Computed values

Sn3Sb4 in I-43d, at a pressure of 3 GPa by SevenNet-l3i5 (machine-learned potential) -> enthalpy difference with respect to the P63/m structure -16.98 meV per atom
Nb3Mn3Al2 in R3m by DFT (PBE) -> electronic DOS in a window of about ±0.2 eV centered on the Fermi energy 0.857 states/eV per atom, spin polarisation in the vicinity of the Fermi level -11.37 %, max. atomic spin moment ms 2.084 μB
CoNiB in Ima2, (001) plane strained biaxially by +1.6% by DFT (PBEsol) -> net spin moment 0.1 μ_B/atom
SnGeSi4 in P-1, uniaxial strain ε = -1.5% along [010] by r2SCAN meta-GGA -> theoretical energy band gap 0.5 eV
In4AlNAs4 in Cm by DFT (PBEsol) -> atomic volume 24 Å^3/atom
ordered W0.75Mo0.25O3 in Pmm2 by DFT (PBEsol) -> theoretical energy band gap 0.3 eV
rock-salt terbium nitride by DFT (PBEsol) -> net spin moment 3.0 μ_B/atom [lab value: saturation moment per atom = 3.15 μB (0 K)]
KZnCO3F in P-6m2 by r2SCAN meta-GGA (remark: doubtful) -> hole effective mass (harmonic mean over directions) 2.413 mₑ
ordered Sn0.25Si0.75 in Imm2 by DFT (PBEsol) -> density 3.636 g/cc, mean NN distance 2.414 angstrom, lattice parameter a 4.019 angstrom, unit-cell edge length b 13.24 angstrom, lattice parameter c 6.970 angstrom, average nearest-neighbor distance at the 4-coordinate Sn site 2.584 angstrom
indium phosphide (InP) by DFT (PBE) -> Poisson's ratio νH in the Hill approximation 0.276, Vickers hardness (empirical model) 4.710 GPa, speed of sound (longitudinal, polycrystalline) 4.714 km s⁻¹, S-wave velocity of the polycrystalline material 2.622 km s⁻¹, elastic Debye temperature θD 290.9 K [lab value: Poisson's ratio = 0.37 (zincblende, single crystal, 300 K, stress and strain within (111) plane, derived from measured elastic constants, ultrasound velocity), Knoop hardness = 535 kgf/mm², or 5.25 GPa (sphalerite, H15 load), longitudinal speed of sound = 5.13 km/s, transverse speed of sound = 3.08 km/s, Debye temperature = 321 K (zincblende, 300 K)]
CaMn2Si4O12 in C2 by optB88-vdW -> max. atomic spin moment ms 3.576 μB
TaSbO5 in I4mm, at a pressure of 5 GPa by DFT (PBEsol) -> lattice parameter a 5.260 angstrom, lattice parameter c 8.954 angstrom, density 5.130 g/cc, mean NN distance 1.872 angstrom, minimum first-shell coordination distance d_min of O 1.829 angstrom, longest O bond length in the first coordination shell 1.907 angstrom
Ti2PtNiSi4 in Pm, -0.5% biaxial strain in the (010) plane by PET-OMat-S (machine-learned potential) -> atomic volume 15 Å^3/atom
CuPt-ordered In0.5Ga0.5As in R3m, (0001) plane strained biaxially by +4.5% by PET-OMat-S (machine-learned potential) -> lowest zone-centre optic mode frequency (negative when imaginary) 46.62 cm-1
AsTe in P63/mmc, started as NiAs type by DFT (PBEsol) -> atomic volume 25 Å^3/atom
Hf2SnSiO8 in Imm2 by HSE06@PBE -> theoretical lowest direct bandgap 4.369 eV
Ag4CuAl5 in P-6m2 by revPBE -> electronic DOS in a window of about ±0.2 eV centered on the Fermi energy 0.260 states/eV per atom
Hf2ZrTiSi4 in Pm, -1.6% biaxial strain in the (010) plane by PET-OMAD-S (machine-learned potential) -> atomic volume 16 Å^3/atom
CuZn2GaS4 in I-42m, +2% uniaxial strain along [001] by DFT (PBEsol) -> lowest zone-centre optic mode frequency (negative when imaginary) 87.23 cm-1
ScIn3O6 in R3, (0001) plane strained biaxially by +1.5% by PET-OMat-S (machine-learned potential) -> E_strained − E_unstrained 5.302 meV per atom, average in-plane normal stress (+ tensile, − compressive) 4.269 GPa
B2S2Te in I41md, at 3 GPa by DFT (PBE) -> lowest zone-centre optic mode frequency (negative when imaginary) 95.79 cm-1, average high-frequency dielectric constant 8.701, directionally averaged long-wavelength refractive index 2.950
β-yttrium disilicate in C2/m by DFT-LDA -> electron band mass 0.53 mₑ
La2NiS4 in I4/mmm, uniaxial strain ε = -1% along [001] by DFT (PBE) -> electronic DOS in a window of about ±0.2 eV centered on the Fermi energy 0.716 states/eV per atom, spin polarisation in the vicinity of the Fermi level -51.39 %, max. atomic spin moment ms 0.712 μB, E_strained − E_unstrained 0.568 meV per atom, uniaxial stress (+ tensile, − compressive) -0.883 GPa
ordered Mg0.5Zn0.5O in R-3m by DFT (PBE) -> modulus of rigidity (Hill average) 76.50 GPa, polycrystalline Young's modulus (Hill) 197.7 GPa, energy relative to the I-42d phase 28.72 meV per atom